Calculations on tetragonal GaCu2Hf2 (P4/mbm) with r²SCAN yield a Hf 5d PDOS per atom integrated over occupied states of 3.1, a centroid of the occupied Hf 5d PDOS (E_F = 0) of -2.16 eV, a Cu 3d PDOS per atom integrated over occupied states of 9.6, a centroid of the occupied Cu 3d PDOS (E_F = 0) of -3.71 eV, a Ga 4s PDOS per atom integrated over occupied states of 1.2 and a centroid of the occupied Ga 4s PDOS (E_F = 0) of -6.94 eV.